Simulation summary

HSE06 predicts that As substituting for Si in akimotoite (MgSiO3) (R-3) (1 in 8) has a calculated max. energy gap near EF of 3.471 eV, a calculated E_LUMO − E_HOMO of 1.526 eV, a total spin magnetic moment of the cell of 1 Bohr magnetons and a maximum spin magnetic moment on a single atom of 0.267 Bohr magnetons. Experimentally, undoped MgSiO3 (enstatite, Pbca) has a band gap of 8.8 eV (300 K, normal-incidence specular reflectance).

r²SCAN gives a Pt(Ni) center in Nb₄NiInC₂ (P6̄m2) (1/4 substitution) a ΔE_sub of -1.2 eV.

MS1 gives Ba₃Bi₂S₈ (P3̄m1) an electron band mass of 0.30 m_e.

PBEsol gives the (100) surface of ZrTa2N (P4/nmm) (4.9 Å film) a DOS within ~0.2 eV of EF of 0.725 states/eV per atom.

r²SCAN gives a Zn(Al) center in MnAl₁₂ (Im3̄) (1/24 substitution) a cell length a of 7.410 angstrom, an average of the 11 shortest interatomic distances from the doping site of 2.756 angstrom and a volumetric strain based on volume per atom of -0.374 %.

HSE06 gives AgSn₄Sb₅ (I4/mmm) a DOS within ~0.2 eV of EF of 0.439 states/eV per atom.

HSE06 gives the (001) surface plane of BaTiS₄ (C2/c) (film 11.1 angstroms in thickness) a calculated minimum direct band gap of 2.428 eV.

optB86b-vdW+U gives CaMnCl4 (P2/m) a maximum spin magnetic moment on a single atom of 4.604 Bohr magnetons.

HSE06 predicts that ordered Cs₀.₅K₀.₅CdSb₀.₅As₀.₅ (P1) has a volume of 33 Å³ per atom.

r²SCAN gives the (311) surface of Ni3In (Pm-3m) (5.6 Å film) (remark: doubtful) a WF of 4.3 eV.

r²SCAN predicts that the (100) surface plane of UAsTe (P4/nmm) (film 6.1 angstroms in thickness) (remark: doubtful: the cell isn't fully relaxed) has a WF of 4.2 eV.

vdW-DF gives Hg substituting for Ga (site 2 of 3) in Ca2Ir3ZnGa4 (P-4m2) (1 in 16) (remark: doubtful: it includes the strain energy of another functional's geometry) a ΔE_sub of 0.9 eV.

HISS predicts that a Cl(O) center (site 1 of 2) in Mg₂FeTaO₆ (R3) (16.7% Cl doping) (remark: not the ground state; doubtful) has a calculated max. energy gap near EF of 4.767 eV.

MACE-MPA-0 (machine-learned potential) gives arsenopyrite-type FeAsSe a volume of 16 Å³ per atom.

LDA predicts that corundum-type V₂O₃ has a DOS within ~0.4 eV of EF of 0.827 states/eV per atom, a spin polarization ratio near the Fermi energy of 46.84 % and a maximum spin magnetic moment on a single atom of 1.108 Bohr magnetons. Experimentally, it has an ordered moment of 1.2 μB (for V).

r2SCAN+D3(BJ) predicts that W substituting for Nb in Zr4NbC5 (I4/mmm) (1 in 5) has a DOS within ~0.4 eV of EF of 0.221 states/eV per atom.

optPBE-vdW predicts that the (010) surface plane of ordered Ga₀.₈Al₀.₂P₀.₆Sb₀.₄ (Cm) (film 6.1 angstroms in thickness) has an E_vac − E_VBM of 5.3 eV.

rSCAN gives WPd₅Pt₃ (Imm2) a DOS within ~0.4 eV of EF of 0.810 states/eV per atom.

revM11 gives a neutral Ga vacancy (site 4 of 6) in Ga6P3AsSb2 (P3m1) (36-atom cell) a calculated max. energy gap near EF of 0.536 eV, a calculated E_LUMO − E_HOMO of 0.000 eV and a maximum spin magnetic moment on a single atom of 0.253 Bohr magnetons.

PBEsol predicts that the (101) surface plane of MgTaN₂ (I4₁/amd) (film 11.5 angstroms in thickness) has a surface energy σ of 2.5 J/m^2.

mTASK predicts that the (110) surface of Zr3Ti2Ag (P4/mmm) (4.3 Å film) has a DOS within ~0.2 eV of EF of 0.917 states/eV per atom.

AM05 predicts that a Bi(Te) center (next to 1 Al) in LaAlTe₂ (Pm) (1/12 substitution) (remark: doubtful: it includes the strain energy of another functional's geometry) has a ΔE_sub of 1.7 eV.

EAM (force field) predicts that TaMoFe₄ (P3̄m1) has a bulk modulus B of 216 GPa.

AM05 predicts that a neutral Al(Zn) center (site 1 of 3) in Sr₂Zn₄AlGe₃ (P4̄m2) (30 atoms/cell) has a DOS within ~0.4 eV of EF of 0.227 states/eV per atom.